DFT results

crystal, symmetry, case, theory, remark, result
InGaS2, Pmn21, -, DFT (LDA), -, bulk modulus 43 GPa
BaVNiP2, "I-4m2, tetragonal", +1.6% biaxial (110) strain at constant perpendicular cell length, DFT-r2SCAN, -, lowest zone-center optical phonon frequency (negative if imaginary) 73.31 1/cm
Sn2GeSe3, P3m1, -, MACE-MPA-0 (machine-learned potential), doubtful, lowest zone-center optical phonon frequency (negative if imaginary) 25.45 1/cm
Pd9AlIn2, Immm, +0.8% biaxial strain in the (001) plane, DFT-r2SCAN, -, density of electronic states g(E) within roughly 0.4 eV on either side of the Fermi level 0.467 states/eV per atom; strain-induced change in total energy 1.069 meV/atom; half-trace of the in-plane stress tensor (compression negative) 1.262 GPa